Simulation summary

bare (110) face of tungsten, reaction Y(MeCp)3 → C18H20Y* + H* (by C-H scission; Y(MeCp)3 = tris(methylcyclopentadienyl)yttrium) at a full inhibitor layer of aniline (bound by aniline → C6H6N* + ½ H2; 2.7 per nm²), cell footprint 1.48 nm² | r2SCAN+rVV10 (remark: the inhibitors move aside, over an unknown barrier) | C–H distance between the reacting atoms in the transition state 1.64 angstrom | H–W distance between the reacting atoms in the transition state 2.05 angstrom | C–W distance between the reacting atoms in the transition state 2.69 angstrom
bare (0001) face of ruthenium, reaction Ru(acac)3 → C15H20O6Ru* + H* (by C-H scission; Ru(acac)3 = tris(acetylacetonato)ruthenium) at a full inhibitor layer of bis(dimethylamino)dimethylsilane (bound by SiMe2(NMe2)2 → SiC6H17N2* + ½ H2; 1.9 per nm²), less one molecule per cell,, cell footprint 1.57 nm² | r2SCAN+rVV10 | C–H distance between the reacting atoms in the transition state 1.40 angstrom | H–Ru distance between the reacting atoms in the transition state 1.71 angstrom | C–Ru distance between the reacting atoms in the transition state 2.25 angstrom